- a-InGaZnO (In:Ga:Zn = 4:1:1), O atom (bonded to 2 In and 1 Ga; 2.85 Å from the defect) at an O vacancy with one H 4.0 Å away (charge -1; as H on metal; the missing O was bonded to 4 In; the metals nearest to the vacant site are In at 1.7 Å, In at 1.9 Å, In at 2.0 Å, Zn at 3.7 Å and Ga at 3.8 Å): LAK on r2SCAN geometries (remark: such values missed their lab check; a learned potential made the glass; metals trap two of the electrons, and in HSE06 such forms are almost never as stable as charge +1) ¹⁷O quadrupole coupling constant (C_Q) 5.24 MHz
- indium gallium oxide (amorphous, 2 In per 1 Ga), O atom (bonded to 4 In; 3.65 Å from the defect) at an O vacancy (charge 0; the missing O was bonded to 3 In and 1 Ga; nearest metals In at 2.0 Å, In at 2.1 Å, In at 2.1 Å, Ga at 2.3 Å and Ga at 4.0 Å): LAK on r2SCAN geometries (remark: such values missed their lab check; a learned potential made the glass; it may ionize in a larger cell) ¹⁷O quadrupole coupling constant (C_Q) -1.76 MHz
- amorphous Ga-Zn oxide (Ga:Zn = 1:2), O atom (bonded to 1 Ga and 2 Zn; 3.82 Å from the defect) at an O vacancy (charge +2; the missing O was bonded to 1 Ga and 3 Zn; nearest metals Ga at 2.1 Å, Zn at 2.4 Å, Zn at 2.4 Å, Zn at 2.6 Å and Zn at 3.3 Å): LAK on r2SCAN geometries (remark: such values missed their lab check; a learned potential made the glass; includes a lasting rearrangement of the glass; the sign means little, as η is near 1) ¹⁷O quadrupole coupling constant (C_Q) -3.89 MHz
- indium gallium oxide (amorphous, 1 In per 2 Ga), O atom (bonded to 2 In and 1 Ga; 3.08 Å from the defect) at an O vacancy with one H 3.6 Å away (charge -1; as H on metal; the missing O was bonded to 1 In and 2 Ga; the metals nearest to the vacant site are In at 1.5 Å, Ga at 1.7 Å, In at 2.5 Å, Ga at 3.0 Å and Ga at 3.3 Å): LAK on r2SCAN geometries (remark: such values missed their lab check; a learned potential made the glass; metals trap two of the electrons, and in HSE06 such forms are almost never as stable as charge +1) ¹⁷O quadrupole coupling constant (C_Q) 5.31 MHz
- am-Ga₂O₃, O atom (bonded to 3 Ga at 1.83 to 2.07 Å), defect-free, quenched sample 7: DFT (r2SCAN) (remark: such values missed their lab check; a learned potential made the glass) ¹⁷O quadrupole coupling constant (C_Q) 5.34 MHz, ηQ 0.28
- a-InGaZnO (In:Ga:Zn = 1:3:6), O atom (bonded to 2 Ga and 1 Zn at 1.84 to 1.96 Å), defect-free, quenched sample 6: HSE06 on r2SCAN geometries (remark: such values missed their lab check; a learned potential made the glass) ¹⁷O quadrupole coupling constant (C_Q) 5.56 MHz
- amorphous In-Zn oxide (In:Zn = 1:3), O atom (bonded to 1 In and 3 Zn; 3.04 Å from the defect) at interstitial H (charge -1; as H on metal; nearest metals Zn at 1.5 Å, Zn at 1.8 Å, Zn at 2.1 Å, Zn at 2.7 Å and Zn at 3.1 Å): DFT (r2SCAN) (remark: such values missed their lab check; a learned potential made the glass; usually not the lowest form at this charge) ¹⁷O quadrupole coupling constant (C_Q) 2.94 MHz, ηQ 0.60
- gallium zinc oxide (amorphous, 1 Ga per 1 Zn), O atom (bonded to 2 Ga and 1 Zn at 1.81 to 1.97 Å), defect-free, quenched sample 8: DFT (r2SCAN) (remark: such values missed their lab check; a learned potential made the glass) ¹⁷O quadrupole coupling constant (C_Q) 4.88 MHz, ηQ 0.68
- a-InGaZnO (In:Ga:Zn = 10:1:1), O atom (bonded to 3 In and 1 Ga; 2.98 Å from the defect) at an O vacancy (charge +2; the missing O was bonded to 4 In; nearest metals In at 2.2 Å, In at 2.4 Å, In at 2.7 Å, In at 2.8 Å and In at 3.5 Å): LAK on r2SCAN geometries (remark: such values missed their lab check; a learned potential made the glass) ¹⁷O quadrupole coupling constant (C_Q) -2.49 MHz
- amorphous In-Ga oxide (In:Ga = 3:1), O atom (bonded to 3 In; 2.82 Å from the defect) at interstitial H (charge -1; as a hydroxyl; nearest metals In at 2.5 Å, In at 2.5 Å, In at 2.6 Å, In at 2.8 Å and In at 3.2 Å): HSE06 on r2SCAN geometries (remark: such values missed their lab check; a learned potential made the glass; metals trap two of the electrons, and in HSE06 such forms are almost never as stable as charge +1; includes a lasting rearrangement of the glass) ¹⁷O quadrupole coupling constant (C_Q) 4.50 MHz
- a-InGaZnO (In:Ga:Zn = 3:1:2), O atom (bonded to 4 In; 3.86 Å from the defect) at an O vacancy holding two H (charge 0; as two H on metals; the missing O was bonded to 1 In and 2 Zn; nearest metals Zn at 2.0 Å, In at 2.0 Å, Zn at 2.3 Å, In at 3.2 Å and Ga at 3.5 Å): DFT (r2SCAN) (remark: such values missed their lab check; a learned potential made the glass) ¹⁷O quadrupole coupling constant (C_Q) 2.71 MHz, ηQ 0.65
- indium zinc oxide (amorphous, 1 In per 2 Zn), O atom (bonded to 2 In and 2 Zn at 1.91 to 2.46 Å), defect-free, quenched sample 4: DFT (r2SCAN) (remark: such values missed their lab check; a learned potential made the glass) ¹⁷O quadrupole coupling constant (C_Q) 3.82 MHz, ηQ 0.09
- indium gallium oxide (amorphous, 1 In per 5 Ga), O atom (bonded to 3 Ga; 3.67 Å from the defect) at an O vacancy (charge +2; the missing O was bonded to 3 Ga; nearest metals Ga at 2.0 Å, Ga at 2.0 Å, Ga at 2.3 Å, Ga at 2.8 Å and Ga at 3.0 Å): DFT (r2SCAN) (remark: such values missed their lab check; a learned potential made the glass) ¹⁷O quadrupole coupling constant (C_Q) 4.99 MHz, ηQ 0.09
- low-density amorphous InGaZnO₄ (4.75 g/cm³), O atom (bonded to 1 In and 2 Ga; 2.98 Å from the defect) at an O vacancy with one H 4.3 Å away (charge +1; as H on metal; the missing O was bonded to 2 In and 1 Ga; the metals nearest to the vacant site are Ga at 1.9 Å, In at 2.4 Å, In at 2.9 Å, Zn at 3.3 Å and Zn at 4.0 Å): DFT (r2SCAN) (remark: such values missed their lab check; a learned potential made the glass) ¹⁷O quadrupole coupling constant (C_Q) 4.81 MHz, ηQ 0.19
- amorphous In-Zn oxide (In:Zn = 1:5), O atom (bonded to 2 In and 2 Zn; to 2 In and 1 Zn without the defect; 3.75 Å from the defect) at interstitial H (charge +1; as a hydroxyl; nearest metals Zn at 2.4 Å, Zn at 2.4 Å, Zn at 2.5 Å, In at 2.7 Å and Zn at 2.7 Å): DFT (r2SCAN) (remark: such values missed their lab check; a learned potential made the glass) ¹⁷O quadrupole coupling constant (C_Q) -3.17 MHz, ηQ 0.35
- amorphous In-Zn oxide (In:Zn = 5:1), O atom (bonded to 2 In and 2 Zn; 2.97 Å from the defect) at interstitial H (charge -1; as H on metal; nearest metals Zn at 1.7 Å, In at 2.0 Å, Zn at 2.5 Å, Zn at 3.2 Å and In at 3.3 Å): DFT (r2SCAN) (remark: such values missed their lab check; a learned potential made the glass; usually not the lowest form at this charge) ¹⁷O quadrupole coupling constant (C_Q) 1.03 MHz, ηQ 0.53
- gallium zinc oxide (amorphous, 5 Ga per 1 Zn), O atom (bonded to 3 Ga; 3.25 Å from the defect) at an O vacancy (charge 0; the missing O was bonded to 3 Ga; nearest metals Ga at 1.5 Å, Ga at 1.6 Å, Ga at 2.3 Å, Ga at 3.4 Å and Ga at 3.4 Å): HSE06 on r2SCAN geometries (remark: such values missed their lab check; a learned potential made the glass) ¹⁷O quadrupole coupling constant (C_Q) 5.21 MHz
- amorphous Ga-Zn oxide (Ga:Zn = 1:5), O atom (bonded to 4 Zn; 3.69 Å from the defect) at an O vacancy holding one H (charge +1; as H on metal; the missing O was bonded to 1 Ga and 2 Zn; nearest metals Ga at 1.8 Å, Zn at 1.9 Å, Zn at 2.4 Å, Zn at 3.3 Å and Zn at 3.6 Å): HSE06 on r2SCAN geometries (remark: such values missed their lab check; a learned potential made the glass) ¹⁷O quadrupole coupling constant (C_Q) 1.75 MHz
- a-InGaZnO (In:Ga:Zn = 2:3:1), O atom (bonded to 2 In and 1 Ga; to 3 In and 1 Ga without the defect; 2.07 Å from the defect) at an O vacancy (charge +2; the missing O was bonded to 3 In and 1 Ga; nearest metals In at 2.4 Å, In at 2.4 Å, In at 2.5 Å, Ga at 2.6 Å and Ga at 2.6 Å): HSE06 on r2SCAN geometries (remark: such values missed their lab check; a learned potential made the glass; includes a lasting rearrangement of the glass) ¹⁷O quadrupole coupling constant (C_Q) 5.35 MHz
- indium zinc oxide (amorphous, 1 In per 1 Zn), O atom (neighbours In at 2.10 Å (which has 6 O), In at 2.14 Å (5 O), In at 2.15 Å (6 O); 2.86 Å from the defect) at interstitial H (charge -1; as H on metal; nearest metals Zn at 1.6 Å, In at 1.9 Å, Zn at 2.2 Å, In at 3.2 Å and In at 3.2 Å): DFT (r2SCAN) (remark: such values missed their lab check; a learned potential made the glass; usually not the lowest form at this charge) ¹⁷O quadrupole coupling constant (C_Q) 5.30 MHz, ηQ 0.35
- a-InGaZnO (In:Ga:Zn = 2:1:2), O atom (bonded to 1 In, 1 Ga and 2 Zn; to 1 Ga and 2 Zn without the defect; 2.96 Å from the defect) at an O vacancy holding two H (charge +2; as one H on metal and a hydroxyl; the missing O was bonded to 1 In, 1 Ga and 1 Zn; nearest metals Ga at 1.7 Å, In at 2.3 Å, Zn at 2.4 Å, In at 3.3 Å and Zn at 3.4 Å): DFT (r2SCAN) (remark: such values missed their lab check; a learned potential made the glass) ¹⁷O quadrupole coupling constant (C_Q) -2.25 MHz, ηQ 0.76
- gallium zinc oxide (amorphous, 2 Ga per 1 Zn), O atom (bonded to 3 Ga at 1.86 to 2.21 Å), defect-free, quenched sample 4: DFT (r2SCAN) (remark: such values missed their lab check; a learned potential made the glass) ¹⁷O quadrupole coupling constant (C_Q) 6.56 MHz, ηQ 0.26
- a-InGaZnO (In:Ga:Zn = 3:1:1), O atom (neighbours Ga at 1.80 Å (which has 4 O), Ga at 1.82 Å (3 O); 3.84 Å from the defect) at an O vacancy holding one H (charge -1; as H on metal; the missing O was bonded to 2 In, 1 Ga and 1 Zn; nearest metals Zn at 2.0 Å, Ga at 2.1 Å, In at 2.3 Å, In at 2.5 Å and In at 3.2 Å): LAK on r2SCAN geometries (remark: such values missed their lab check; a learned potential made the glass; it may ionize in a larger cell; metals trap two of the electrons, and in HSE06 such forms are almost never as stable as charge +1) ¹⁷O quadrupole coupling constant (C_Q) 4.08 MHz, ηQ 0.77
- a-InGaZnO (In:Ga:Zn = 1:1:4), O atom (bonded to 1 In and 2 Zn at 1.92 to 2.13 Å), defect-free, quenched sample 6: HSE06 on r2SCAN geometries (remark: such values missed their lab check; a learned potential made the glass) ¹⁷O quadrupole coupling constant (C_Q) 4.54 MHz